optB86b-vdW run on MoS2/CuInP2Se6 heterostructure (monolayer on polar monolayer), (2×2) on (1×1), polar sheet strained to be commensurate, on flipping its out-of-plane polarisation from away to towards MoS2 (remark: not checked against measurements; sensitive to the choice of valence shells) finished: energy change ΔE = -1.56 meV/Å^2
r2SCAN+rVV10 run on monolayer GaSe-type AlSe on a polar monolayer of CuInP2Se6, √3×√3 on 1×1 cells, rotated by 30°, the polar layer strained to fit, as the polar layer's dipole switches from away from GaSe-type AlSe to toward it (remark: not checked against measurements) finished: energy change ΔE = -0.84 meV/Å^2, Δ[φ(vacuum above) − φ(vacuum below)] = 0.705 V, change in the conduction band offset (GaSe-type AlSe's edge minus the polar layer's) = -0.438 eV, change in the mean electrostatic potential at GaSe-type AlSe's atoms relative to the polar layer's = 0.337 V